Q: What does PBEsol+DMFT give for the point defect Ge_Al (next to 9 Al and 3 Cr) in gamma2-Al8Cr5 (substitution level 1/16)?
A: The largest lasting moment of a d shell in the paramagnet is 1.726 μB and the largest instantaneous moment of a d shell is 2.636 μB.

Q: What does PBEsol+DMFT give for Cr3Ag3Rb6SeCl17 (P1)?
A: The largest lasting moment of a d shell in the paramagnet is 3.128 μB and the largest instantaneous moment of a d shell is 3.288 μB.

Task: estimate the PBEsol+DMFT result for Co5Si3 (Cmmm).
Answer: largest lasting moment of a d shell in the paramagnet 0.296 μB, largest instantaneous moment of a d shell 1.405 μB and mass enhancement of the quasiparticles 1.480

Task: estimate the PBEsol+DMFT result for the point defect Rh_Ni^{0} in In2NiRh4Mg (P4/mmm) (32 atoms per supercell).
Answer: largest lasting moment of a d shell in the paramagnet 0.789 μB and largest instantaneous moment of a d shell 1.314 μB

Task: estimate the PBEsol+DMFT result for the point defect Pd_Ni (next to 2 Au and 10 Ni) in AuNi8 (I4/mmm) (doped with 12.5% palladium).
Answer: largest lasting moment of a d shell in the paramagnet 0.443 μB and largest instantaneous moment of a d shell 1.042 μB

Task: estimate the PBEsol+DMFT result for TiIn2FCl4 (P4/mmm).
Answer: largest lasting moment of a d shell in the paramagnet 0.979 μB and largest instantaneous moment of a d shell 1.328 μB

Q: What does PBEsol+DMFT give for the point defect V_Cl^{0} in MnTlCs2Cl6 (Fm-3m) (40 atoms per supercell)?
A: The largest lasting moment of a d shell in the paramagnet is 4.736 μB and the largest instantaneous moment of a d shell is 4.765 μB.

Task: estimate the PBEsol+DMFT result for PdCo (P21/m).
Answer: largest lasting moment of a d shell in the paramagnet 1.613 μB, largest instantaneous moment of a d shell 1.888 μB and mass enhancement of the quasiparticles 4.862

Task: estimate the PBEsol+DMFT result for WTiO3 (C2/m).
Answer: largest lasting moment of a d shell in the paramagnet 0.346 μB, largest instantaneous moment of a d shell 1.348 μB and mass enhancement of the quasiparticles 1.399

Q: What does PBEsol+DMFT give for Ti3VC3N (Cm)?
A: The largest lasting moment of a d shell in the paramagnet is 0.088 μB, the largest instantaneous moment of a d shell is 1.729 μB and the mass enhancement of the quasiparticles is 1.133.

Q: What does PBEsol+DMFT give for Cr2B (I4/mcm)?
A: The largest lasting moment of a d shell in the paramagnet is 0.231 μB and the largest instantaneous moment of a d shell is 1.936 μB.

Task: estimate the PBEsol+DMFT result for WMoB (P4/mbm).
Answer: largest lasting moment of a d shell in the paramagnet 0.083 μB, largest instantaneous moment of a d shell 1.728 μB and mass enhancement of the quasiparticles 1.052

Q: What does PBEsol+DMFT give for the point defect Ni_Ge in β-Ge3N4 (doped with 8.33% nickel)?
A: The largest lasting moment of a d shell in the paramagnet is 1.385 μB and the largest instantaneous moment of a d shell is 1.757 μB.

Task: estimate the PBEsol+DMFT result for MoNi14Ga (P4/mmm).
Answer: largest lasting moment of a d shell in the paramagnet 0.417 μB and largest instantaneous moment of a d shell 1.785 μB

Task: estimate the PBEsol+DMFT result for GaZn2Rh(0001) surface (P63/mmc) (4.0 Å thick film).
Answer: largest lasting moment of a d shell in the paramagnet 0.012 μB, largest instantaneous moment of a d shell 1.050 μB and mass enhancement of the quasiparticles 1.034

Task: estimate the PBEsol+DMFT result for Ni2TiHf2(001) surface (Immm) (8.4 Å thick film).
Answer: largest lasting moment of a d shell in the paramagnet 0.298 μB, largest instantaneous moment of a d shell 1.652 μB and mass enhancement of the quasiparticles 1.130